Simulation summary

When WP (P6$_{3}$mc, no. 186) is calculated with SCAN, the average DOS within approximately ±0.2 eV of the Fermi level is 0.639 states/eV per atom.
We ran AM05 on NaAs (P4/mmm, no. 123) and found that its average DOS within approximately ±0.2 eV of the Fermi level is 0.358 states/eV per atom.
We ran SCAN on Al$_{2}$Ga (I4/mmm, no. 139) (+1.6% uniaxial strain along [100], other dimensions held) (remark: doubtful: the k-mesh, or the interpolation on it, may be too coarse) and found that its average DOS within approximately ±0.2 eV of the Fermi level is 0.343 states/eV per atom and its Fermi velocity averaged over the Fermi surface is 13.66 10⁵ m/s.
We ran SCAN on Cd$_{2}$Na$_{3}$ (P4/mmm, no. 123) (at 2 GPa) and found that its average DOS within approximately ±0.2 eV of the Fermi level is 0.404 states/eV per atom.
When TiN (P6$_{3}$/mmc, no. 194) is calculated with PBE, the average DOS within approximately ±0.2 eV of the Fermi level is 0.556 states/eV per atom.
When InTaSe$_{2}$ (P$\bar{6}$m2, no. 187) (on the lattice of TaInS2) is calculated with PBE, the average DOS within approximately ±0.2 eV of the Fermi level is 0.309 states/eV per atom, the Fermi velocity averaged over the Fermi surface is 4.565 10⁵ m/s, the direction-averaged Drude plasma frequency is 2.888 eV, the ħω_p,ab is 2.990 eV, the intraband plasma frequency ω$_{p}$ (E ∥ c) is 2.673 eV and the ρ × λ (directional average) is 29.56 10⁻¹⁶ Ω m².
We ran PBEsol on Cu3Au3Sn2 (P-6m2) (+1.6% biaxial strain in the (10-10) plane) and found that its average DOS within approximately ±0.2 eV of the Fermi level is 0.271 states/eV per atom, its total energy per atom referenced to zero strain is 0.739 meV atom⁻¹ and its mean in-plane normal stress in the tension-positive convention is 0.353 GPa.
We ran r2SCAN on SiC (Fm$\bar{3}$m, no. 225) (on the lattice of GeC) and found that its average DOS within approximately ±0.2 eV of the Fermi level is 0.284 states/eV per atom, its Fermi velocity averaged over the Fermi surface is 6.248 10⁵ m/s, its C11 is 63.69 GPa, its C12 is 82.25 GPa and its C44 is 191.6 GPa.
When FeInO$_{3}$ (R3c, no. 161) (no spin) is calculated with r2SCAN, the average DOS within approximately ±0.2 eV of the Fermi level is 1.239 states/eV per atom.
When Cd$_{2}$SeTe (R$\bar{3}$m, no. 166) is calculated with r2SCAN, the average DOS within approximately ±0.2 eV of the Fermi level is 0.221 states/eV per atom and the Fermi velocity averaged over the Fermi surface is 4.476 10⁵ m/s.
When Zr$_{3}$Ba (Fm$\bar{3}$m, no. 225) is calculated with PBE+SOC (remark: doubtful), the average DOS within approximately ±0.2 eV of the Fermi level is 1.656 states/eV per atom and the Fermi velocity averaged over the Fermi surface is 1.981 10⁵ m/s.
When TaTi2VSi4 (Pmm2) (at 16 GPa) is calculated with LAK, the average DOS within approximately ±0.2 eV of the Fermi level is 0.469 states/eV per atom.
We ran WC on SnLaLiP$_{2}$ (Pmmm, no. 47) (on the lattice of LiLaPbP2) and found that its average DOS within approximately ±0.2 eV of the Fermi level is 0.308 states/eV per atom.
When Sn$_{3}$Si$_{7}$ (I$\bar{4}$m2, no. 119) (+0.75% uniaxial strain along [001]) is calculated with PBEsol, the average DOS within approximately ±0.2 eV of the Fermi level is 0.154 states/eV per atom, the total energy per atom referenced to zero strain is 0.355 meV atom⁻¹ and the uniaxial stress σ (positive in tension) is 0.627 GPa.
We ran PBEsol on CoRuMoNb (Pmmm, no. 47) (-0.5% biaxial strain in the (100) plane) and found that its average DOS within approximately ±0.2 eV of the Fermi level is 1.091 states/eV per atom, its Fermi velocity averaged over the Fermi surface is 4.453 10⁵ m/s, its total energy per atom referenced to zero strain is 0.635 meV atom⁻¹ and its mean in-plane normal stress in the tension-positive convention is -1.296 GPa.
When HfRuN2 (P-6m2) is calculated with r2SCAN, the average DOS within approximately ±0.2 eV of the Fermi level is 0.588 states/eV per atom.
When GeSi$_{3}$C$_{3}$Sn (P3m1, no. 156) (at 1.5 GPa) is calculated with optB86b-vdW, the average DOS within approximately ±0.2 eV of the Fermi level is 0.219 states/eV per atom.
We ran revPBE on Ni$_{2}$Pd$_{3}$VSiGe$_{2}$ (Pm, no. 6) (-2.4% biaxial strain in the (001) plane) and found that its average DOS within approximately ±0.2 eV of the Fermi level is 0.602 states/eV per atom, its spin polarisation of the electronic states near the Fermi level is -11.99 % and its largest on-site spin moment is 1.236 Bohr magnetons.
We ran LDA on PbAu$_{2}$P$_{2}$ (Cmcm, no. 63) and found that its average DOS within approximately ±0.2 eV of the Fermi level is 0.335 states/eV per atom.
We ran LDA on rhombohedral Hg2AsBr (No. 160) and found that its average DOS within approximately ±0.2 eV of the Fermi level is 0.152 states/eV per atom, its arithmetic mean of the Voigt and Reuss shear moduli is 5.09 GPa, its modulus of elasticity (Hill average) is 14.59 GPa, its C11 is 65.01 GPa, its C12 is 50.03 GPa and its C13 is 17.64 GPa.
When a two-dimensional crystal of SnZrSe$_{2}$Te$_{2}$ is calculated with LDA (remark: doubtful), the average DOS within approximately ±0.2 eV of the Fermi level is 0.253 states/eV per atom.
We ran PBEsol on Nb$_{3}$Ta$_{2}$CN$_{4}$ (I4/mmm, no. 139) and found that its average DOS within approximately ±0.2 eV of the Fermi level is 0.416 states/eV per atom.
When Bi (Fm$\bar{3}$m, no. 225) is calculated with LDA (remark: doubtful), the average DOS within approximately ±0.2 eV of the Fermi level is 0.694 states/eV per atom.
When Nb$_{4}$TiCN$_{4}$ (C2/m, no. 12) (+3% uniaxial strain along [100], other dimensions held) is calculated with LDA, the average DOS within approximately ±0.2 eV of the Fermi level is 0.430 states/eV per atom, the total energy per atom referenced to zero strain is 14.13 meV atom⁻¹ and the uniaxial stress σ (positive in tension) is 14.09 GPa.